Simulation summary

compound & symmetry & functional & remark & excess enthalpy over a mechanical mixture of C2/m SrLaAgSe$_3$ and C2/m SrLaAgS$_3$ [meV atom⁻¹] \\
\hline
monoclinic ordered SrLaAgSe$_{2.5}$S$_{0.5}$ & C2/m, #12 & DFT-HSE06 & doubtful: it includes the strain energy of another functional's geometry & 8.501 \\
Sr2La2Ag2Se3S3 & Cm & DFT (LDA) & doubtful: it includes the strain energy of another functional's geometry & 19.58 \\